Computed values

Q: What does r2SCAN meta-GGA give for a (10-11)-oriented surface of hexagonal nickel aluminum silicide (Ni4AlSi3) in P-6m2 (spin polarisation off)?
A: The surface energy is 1.67 J/m².